Calculated properties

A free-standing 0.47 nm diameter [110] nanowire of gold dialuminide (AuAl2) in Fm-3m (wire stoichiometry Al3Au, 4 atoms in the 1D unit cell, temperature 300 K, axial current flow) was studied in PBEsol on rescaled r2SCAN geometries (remark: not checked against measurements; partly reconstructed from the ideal cut), where its ballistic conductance equals 3.01 G₀, its ballistic conductance per cross-sectional area equals 1.37 ×10¹⁵ S/m², its ratio to the bulk's ballistic conductance per area equals 1.92 and its ratio to the bulk's conductivity (at the same constant relaxation time) equals 1.74.